Computed values

| Formula | Symmetry | Case | Functional | Result |
|---|---|---|---|---|
| Ta<sub>5</sub>CuAu<sub>3</sub>(001) slab | I4mm, tetragonal | - | DFT-r2SCAN | surface energy γ 1.74 J m-2 |
| TlBaF5 | R-3 | - | DFT-r2SCAN | E<sub>form</sub> -2.97 eV atom⁻¹ |
| Zr5PdGe2 | Cmcm | (100) surface | DFT-r2SCAN | work function φ 4.50 eV |
| Hg3Te2Se | C2 | - | r²SCANh | E<sub>form</sub> -0.23 eV atom⁻¹ |
| Mg<sub>8</sub>Hg<sub>4</sub>Ti<sub>8</sub>O<sub>11</sub>(0001) slab | P-3m1, trigonal | - | DFT-r2SCAN | surface energy γ 0.19 J m-2 |
| tetragonal BaTiO<sub>3</sub> | P4mm, tetragonal | - | derived from a search for surface states (r²SCAN) | fraction of the bulk semilocal band gap retained at the surface 100 % |
| Sn2TeI2 | R-3m | - | QSGW | QSGW direct band gap 1.63 eV |
| Tl2BiO(BO3) | P-1 | - | DFT-r2SCAN | E<sub>form</sub> -1.50 eV atom⁻¹ |
| TaIrGe(210) slab | Pnma, orthorhombic | - | DFT-r2SCAN | work function φ 4.61 eV |
| Mg<sub>6</sub>AuCd<sub>6</sub>Sn<sub>12</sub>P<sub>23</sub> | P1, triclinic | - | HSEsol | calculated band gap E<sub>g</sub> 1.25 eV |
| Sr<sub>4</sub>Sn<sub>2</sub>RuO<sub>10</sub> | P2<sub>1</sub>/c, monoclinic | - | DFT-r2SCAN | volume 13.6 Å^3/atom |
| In<sub>12</sub>Ga<sub>11</sub>Sn<sub>2</sub>P<sub>23</sub> | Pmm2, orthorhombic | - | r²SCANh | volume 23.4 Å^3/atom |